Calculated properties

c-boron monophosphide, rhodium-for-boron substitution by HSE06 (remark: less sure for a partly filled d or f shell; not converged with the cell's size) => ε(0/+1) − E$_{v}$ 0.81 eV, E$_{c}$ − ε(0/+1) 1.15 eV, ε(-1/0) − E$_{v}$ 1.78 eV, E$_{c}$ − ε(-1/0) 0.18 eV
Si (elemental silicon), pair made of platinum on a lattice site and lithium at an interstitial site, spin-polarized, total moment 1 μB at charge state 0 and 2 μB at charge state -1 by HISS (remark: the spin is unsure; this method missed its lab check) => ε(-1/0) − E$_{v}$ 1.06 eV, E$_{c}$ − ε(-1/0) 0.36 eV
α-calcium difluoride, lead-for-calcium substitution by HSE06 (remark: spin-orbit coupling matters here, and is left out; the host's gap may be too narrow) => ε(0/+2) − E$_{v}$ 2.68 eV, E$_{c}$ − ε(0/+2) 6.77 eV, ε(-2/0) − E$_{v}$ 8.45 eV, E$_{c}$ − ε(-2/0) 1.00 eV, ε(-3/-2) − E$_{v}$ 8.77 eV, E$_{c}$ − ε(-3/-2) 0.68 eV
magnesium aluminium oxide spinel, erbium-for-magnesium substitution by HSE06 + a hydrogenic model with r²SCAN's band mass (remark: the host's gap may be too narrow; this method missed its lab check; 4f levels left out) => ε(0/+1) − E$_{v}$ 7.10 eV, E$_{c}$ − ε(0/+1) 0.08 eV
ordered Ga$_{0.25}$Al$_{0.75}$P (P$\bar{4}$3m), chromium-for-gallium substitution, alloy with ordered site occupancies by DD-RSH-CAM (remark: less sure for a partly filled d or f shell; this method missed its lab check) => ε(0/+1) − E$_{v}$ 0.20 eV, E$_{c}$ − ε(0/+1) 2.26 eV, ε(-1/0) − E$_{v}$ 1.07 eV, E$_{c}$ − ε(-1/0) 1.39 eV
HfO$_{2}$ (hafnium(IV) oxide) (Pca2$_{1}$), carbon-for-oxygen substitution, O sublattice position coordinated by 4 Hf atoms, mean separation 2.18 Å, total spin magnetization 0 μB (charge state +2), 1 μB (charge state +1), metastable state of the +2 defect by HISS (remark: this method missed its lab check) => ε(+1/+2) − E$_{v}$ 3.21 eV, E$_{c}$ − ε(+1/+2) 3.76 eV
wurtzite GaN (P63mc), Ca on Ga's site next to S on N's site, in its lowest form at each charge by r2SCAN (remark: not checked against measurements) => ε(0/+1) − E$_{v}$ 0.02 eV, rate of change with pressure of E$_{T}$ − E$_{V}$ for the (+1/0) level -1 meV/GPa, d(E$_{C}$ − E$_{T}$)/dp, +1/0 level 37 meV/GPa
ordered In$_{0.25}$Al$_{0.75}$P (P$\bar{4}$3m), germanium-for-phosphorus substitution, alloy with ordered site occupancies by DD-RSH-CAM (remark: this method missed its lab check) => ε(0/+1) − E$_{v}$ 0.39 eV, E$_{c}$ − ε(0/+1) 2.16 eV, ε(-1/0) − E$_{v}$ 0.89 eV, E$_{c}$ − ε(-1/0) 1.66 eV
ordered Mg$_{0.125}$Zn$_{0.875}$Se (F$\bar{4}$3m), chromium at an interstitial site, alloy with ordered site occupancies by DD-RSH-CAM (remark: a lower state may be missing; less sure for a partly filled d or f shell; this method missed its lab check) => ε(+1/+2) − E$_{v}$ 1.51 eV, E$_{c}$ − ε(+1/+2) 1.69 eV
sapphire (aluminum(III) oxide), cobalt-for-aluminum substitution, spin-polarized, total moment 1 μB at charge state +1 and 0 μB at charge state 0 by HSE06 => ε(0/+1) − E$_{v}$ 1.12 eV, E$_{c}$ − ε(0/+1) 6.99 eV
4H-carborundum, pair made of a gallium-for-silicon substitution and a gallium-for-silicon substitution, most stable configuration of each charge state by HSE06 (remark: the pair may not be bound; not checked against measurements) => ε(-2/-1) − E$_{v}$ 1.09 eV, rate of change with pressure of E$_{T}$ − E$_{V}$ for the (-1/-2) level 4 meV/GPa, d(E$_{C}$ − E$_{T}$)/dp, -1/-2 level -2 meV/GPa
sphalerite (zinc monosulfide), pair made of an aluminum-for-zinc substitution and hydrogen at an interstitial site, most stable configuration of each charge state by r2SCAN (remark: the pair may not be bound; not checked against measurements) => ε(0/+2) − E$_{v}$ 0.89 eV, rate of change with pressure of E$_{T}$ − E$_{V}$ for the (+2/0) level -54 meV/GPa, d(E$_{C}$ − E$_{T}$)/dp, +2/0 level 112 meV/GPa
B4C (Cm), interstitial Ar by r²SCAN with HSE06 band edges (remark: the carriers may be the host's own; a lower state may be missing; the guest may have taken a host atom's site; the host's gap may be too narrow) => ε(0/+2) − E$_{v}$ 1.59 eV, E$_{c}$ − ε(0/+2) 2.20 eV, ε(-2/0) − E$_{v}$ 3.04 eV, E$_{c}$ − ε(-2/0) 0.76 eV
B-Nb2O5 (C2/c), interstitial Ar by G0W0 from r²SCAN + r²SCAN relaxation energies (remark: a lower state may be missing; the carriers may be the host's own; the host's gap is unsure; the carriers probably lie mostly on the host's atoms; the guest may have taken a host atom's site; not converged with the cell's size; not checked against measurements) => ε(+3/+4) − E$_{v}$ 0.66 eV, ε(+2/+3) − E$_{v}$ 1.20 eV, ε(0/+2) − E$_{v}$ 1.85 eV
rhombohedral lanthanum aluminium oxide, chromium-for-aluminum substitution, most stable configuration of each charge state by r2SCAN (remark: not checked against measurements) => ε(0/+1) − E$_{v}$ 1.07 eV
Si2N2O (Cmc21), O on N's site, net spin 0 μB at charge -1 and 1 μB at charge -2, in a metastable form at charge -2 by r2SCAN (remark: one charge is never the lowest (negative U); one charge would lose its carrier to a band; this method missed its lab check) => ε(-2/-1) − E$_{v}$ 5.93 eV, E$_{c}$ − ε(-2/-1) -0.30 eV
In3AlAs4 (P-43m), Be on Al's site, an ordered alloy by HSE06 + a hydrogenic model with r²SCAN's band mass (remark: spin-orbit coupling matters here, and is left out; not checked against measurements) => ε(-1/0) − E$_{v}$ 0.04 eV, E$_{c}$ − ε(-1/0) 0.99 eV
Al2SbAs (P-4m2), interstitial W, an ordered alloy by r²SCAN+rVV10 with HSE06 band edges (remark: a lower state may be missing; spin-orbit coupling matters here, and is left out; less sure for a partly filled d or f shell; a charge may not be stable) => ε(+1/+2) − E$_{v}$ 0.29 eV, E$_{c}$ − ε(+1/+2) 1.04 eV
ordered Ga$_{0.75}$Al$_{0.25}$P (P$\bar{4}$3m), nickel at an interstitial site, alloy with ordered site occupancies by r²SCAN with HSE06 band edges (remark: a lower state may be missing; less sure for a partly filled d or f shell) => ε(0/+1) − E$_{v}$ 0.58 eV, E$_{c}$ − ε(0/+1) 1.71 eV
CuAu-I ordered In$_{0.5}$Ga$_{0.5}$As (P$\bar{4}$m2), platinum-for-gallium substitution, ordered phase of the alloy, minimum-energy defect configuration at each q by r2SCAN (remark: one charge would lose its carrier to a band; not checked against measurements) => ε(-1/0) − E$_{v}$ 0.36 eV, rate of change with pressure of E$_{T}$ − E$_{V}$ for the (0/-1) level -2 meV/GPa, d(E$_{C}$ − E$_{T}$)/dp, 0/-1 level 98 meV/GPa
monoclinic ZrO2 (P21/c), Ta on Zr's site next to Y on Zr's site, in its lowest form at each charge by DD-r²SCAN (remark: its two charges lie on unlike sites or axes; not checked against measurements) => ε(-1/0) − E$_{v}$ 5.16 eV, rate of change with pressure of E$_{T}$ − E$_{V}$ for the (0/-1) level 17 meV/GPa, d(E$_{C}$ − E$_{T}$)/dp, 0/-1 level -16 meV/GPa
α-germanium(II) selenide (Pnma), nitrogen-for-selenium substitution by DD-RSH-CAM (remark: not converged with the cell's size; a charge may not be stable; this method missed its lab check) => ε(0/+1) − E$_{v}$ 0.10 eV, ε(-1/0) − E$_{v}$ 0.22 eV
Ge (germanium), nickel on a lattice site, most stable configuration of each charge state by DD-r²SCAN (remark: the spin is unsure) => ε(-1/0) − E$_{v}$ 0.22 eV, rate of change with pressure of E$_{T}$ − E$_{V}$ for the (0/-1) level -2 meV/GPa, d(E$_{C}$ − E$_{T}$)/dp, 0/-1 level 50 meV/GPa [experiment: Ge (Fd-3m): defect level above the valence band 0.23 eV (for Ni, acceptor, 0/-, substitutional)]
ferroelectric LiTaO3 (R3c), Ca on Ta's site by r²SCAN with HSE06 band edges + a polaron self-interaction correction (remark: the host's gap is unsure; the carriers probably lie mostly on the host's atoms) => ε(-2/+1) − E$_{v}$ 1.41 eV, E$_{c}$ − ε(-2/+1) 4.03 eV, ε(-3/-2) − E$_{v}$ 1.64 eV, E$_{c}$ − ε(-3/-2) 3.80 eV
extra Pb atom in OSG (SiCOH) in which one quarter of the bridges are CH$_{2}$, mean over the most stable site of each cell by r²SCAN+rVV10 on r²SCAN geometries (remark: not checked against measurements; the glass is a bond-switching model) => ε(+1/+2) − E$_{v}$ 1.55 eV, ε(0/+1) − E$_{v}$ 2.51 eV
extra Pt atom in OSG (SiCOH) in which one quarter of the bridges are CH$_{2}$, mean over the most stable site of each cell by HSE06 on r²SCAN geometries (remark: not checked against measurements; the glass is a bond-switching model) => ε(+1/+2) − E$_{v}$ 0.90 eV, ε(0/+1) − E$_{v}$ 1.32 eV, ε(-1/0) − E$_{v}$ 5.19 eV
tetragonal strontium titanium trioxide, cadmium-for-titanium substitution, spin-polarized, total moment 1 μB at charge state -1 and 0 μB at charge state -2 by r2SCAN (remark: one charge is never the lowest (negative U); one charge would lose its carrier to a band; depends on the cell's size; the host itself traps this carrier about as well; may include a distortion of the host itself; this method missed its lab check) => ε(-2/-1) − E$_{v}$ -0.01 eV, E$_{c}$ − ε(-2/-1) 2.31 eV
ordered Mg$_{0.25}$Zn$_{0.75}$Se (P$\bar{4}$3m), carbon-for-selenium substitution, alloy with ordered site occupancies by r²SCAN with HSE06 band edges (remark: the host's gap may be too narrow) => ε(0/+1) − E$_{v}$ 0.43 eV, E$_{c}$ − ε(0/+1) 2.21 eV, ε(-1/0) − E$_{v}$ 0.69 eV, E$_{c}$ − ε(-1/0) 1.95 eV, ε(-2/-1) − E$_{v}$ 1.95 eV, E$_{c}$ − ε(-2/-1) 0.69 eV
h-boron nitride, boron on the nitrogen site, spin-polarized, total moment 1 μB at charge state +1 and 0 μB at charge state 0 by DD-r²SCAN => ε(0/+1) − E$_{v}$ 1.05 eV, E$_{c}$ − ε(0/+1) 5.69 eV
Dy$_{2}$O$_{3}$ (dysprosium sesquioxide) (Ia$\bar{3}$), gold at an interstitial site by G0W0 from r²SCAN + r²SCAN relaxation energies (remark: a lower state may be missing; spin-orbit coupling matters here, and is left out; less sure for a partly filled d or f shell; the carriers may be the host's own; the host's gap may be too narrow; not converged with the cell's size; not checked against measurements) => ε(-1/+1) − E$_{v}$ 3.39 eV
AlN (aluminium nitride), aluminum self-interstitial, spin-polarized, total moment 0 μB at charge state +1 and 1 μB at charge state 0 by DD-r²SCAN => ε(0/+1) − E$_{v}$ 5.60 eV, E$_{c}$ − ε(0/+1) 1.05 eV
BiSbTe$_{3}$ (P2/m), chlorine at an interstitial site, alloy with ordered site occupancies by DD-RSH-CAM (remark: an unsure finite-size correction; a lower state may be missing; spin-orbit coupling matters here, and is left out; this method missed its lab check) => ε(-1/+1) − E$_{v}$ 0.16 eV, E$_{c}$ − ε(-1/+1) 0.31 eV